Calculated properties

Task: estimate the GGA-PBEsol result for CoPtO2 (R-3m, No. 166) (sheared by +3% between the [1-100] and [11-20] axes).
Answer: electron-phonon coupling constant λ 0.068 and electrons' mean free path at 300 K 52.25 nm

Q: What does r²SCAN give for MoW3C4 (Amm2, No. 38)?
A: The electron-phonon coupling constant λ is 0.164 and the electrons' mean free path at 300 K is 22.75 nm.